First-principles data

Q: What does r²SCAN on r²SCAN+rVV10 geometries give for a surface O atom (bonded to H and Si, and to Hf of the adsorbate; level with the adsorbate-free surface's top heavy atom) beside the adsorbed product of the step O-Hf(NEtMe)3* + O3 → O-Hf(NEtMe)2(NMeCHMe-OOOH)* (earlier: Hf(NEtMe)4 binds at O-H and loses NEtMe as HNEtMe) on (101) face of alpha-cristobalite SiO2 carrying 4.9 hydroxyls per square nanometre as single silanols (surface concentration Γ = 0.61 nm⁻²) (remark: the product may have lower forms)?
A: The initial-state Bader charge of O (no core hole) is -1.48 e and the net Bader charge of the core-ionized oxygen atom, core-hole charge included is -0.92 e.

Q: What does DFT (r2SCAN) give for the C_O–Si_Hf pair in monoclinic hafnium oxide (space group P21/c) (charge state +2, at the O site coordinated by 3 Hf at 2.04–2.14 Å)?
A: The net atomic charge from Bader analysis for one O atom 2.8 Å from the center of the defect is -1.46 e, the O Bader charge (mean of 2 atoms, 3.1 Å from defect centre) is -1.31 e, the net atomic charge from Bader analysis for one Hf atom 3.4 Å from the center of the defect is 2.62 e, the O Bader charge (mean of 2 atoms, 3.4 Å from defect centre) is -1.32 e, the net atomic charge from Bader analysis for one O atom 3.5 Å from the center of the defect is -1.37 e and the net atomic charge from Bader analysis for one O atom 4.2 Å from the center of the defect is -1.30 e.